{"compound": "N vacancy plus H close to the interface between Si₃N₄ and a polar face of GaN", "system": "a-Si₃N₄/GaN(000-1) N-face, interface 2, 1.4 Å into the a-Si₃N₄", "method": "HSE", "remark": "one site in one model; the passivant doesn't stay bonded at the defect; its depth differs with its charge; not checked against measurements", "passivation reaction energy E_r (products minus reactants) using H₂ molecules as the reference, with the Fermi level halfway between the GaN band edges [eV]": -1.88}